Simulation summary

- a-InGaZnO$_4$ model prepared by cooling at 270 K/ps, Ga atom (bonded to 5 O at 1.81 to 2.14 Å), non-defective cell, melt-quench realization 5: r²SCAN (remark: such values missed their lab check; a learned potential made the glass) ⁷¹Ga NMR quadrupolar coupling parameter C_Q -24.4 MHz, quadrupolar asymmetry parameter η$_Q$ 0.44